Compound  Space group  Functional  Result
Fe5CoGa2  Pbam  DFT-r2SCAN  elastic tensor component C11 300 GPa; elastic tensor component C12 59.8 GPa; elastic tensor component C13 141 GPa; elastic tensor component C22 288 GPa; elastic tensor component C23 141 GPa; elastic tensor component C33 200 GPa
Cu4InGa  F-43m  DFT-r2SCAN  Bader volume averaged over Cu sites 12.6 Å^3; Bader volume averaged over In sites 17.0 Å^3; Bader volume averaged over Ga sites 15.5 Å^3
MgIn6WO12  P-1  r2SCAN+U  mean W spin moment together with the spin it induces in its surroundings 2 μB
Na3Np2MoN6  C2/m  DFT-r2SCAN  splitting between the top valence band and the next same-spin band 0.09 eV
Y6MnSb2  P-62m  r2SCAN+rVV10  unsigned on-site spin magnetic moment (Y, w/ SOC) 0.38 μB; unsigned on-site spin magnetic moment (Mn, w/ SOC) 3.85 μB; total spin moment M_spin with spin–orbit coupling (SOC) 1.37 μB per formula unit
Li2TeI6  R-3  r2SCAN+rVV10 shifted to the HSE06 gap  n(E ⊥ c) at 589 nm 3.30; refractive index for 589 nm light polarised parallel to the c-axis 3.17
Pt3Au2Ga8  Cmmm  DFT-r2SCAN  calculated VBM–CBM gap 0.00 eV
spinel Ni2CoO4  Fd-3m  r2SCAN+U  average volume per atom 9.8 Å³ per atom